Task: estimate the BEEF-vdW result for Al_In in SrMg5In2 (Immm) (1 out of 6).
Answer: density of states within about 0.4 eV of the Fermi level 0.405 states/eV per atom

Task: estimate the r2SCAN result for NbWV2S8 (P3m1).
Answer: density of states within about 0.4 eV of the Fermi level 0.253 states/eV per atom, spin polarisation near the Fermi level -40.65 % and largest spin moment on one atom 0.972 μB

Task: estimate the HSE06+D3(BJ) result for a neutral O vacancy (next to 4 Bi) in BaBi4O6Cl2 (I4/mmm) (26-atom cell).
Answer: density of states within about 0.4 eV of the Fermi level 0.022 states/eV per atom

Task: estimate the HSE06 result for Ge_Cu^{0} in CaCoCuGe2 (I-4m2) (25-atom supercell) (remark: doubtful: the cells may be in different spin or electronic states, so their differences needn't come from the stated change).
Answer: density of states within about 0.4 eV of the Fermi level 0.241 states/eV per atom, spin polarisation near the Fermi level -5.34 %, net spin moment of the cell 9.175 μB and largest spin moment on one atom 1.837 μB